Computed values

We ran r²SCAN on the (110) surface of Ni1 Ta1 Ti2 (space group No. 123) (6.3 Å film) and found that its surface energy γ is 2.20 J/m^2.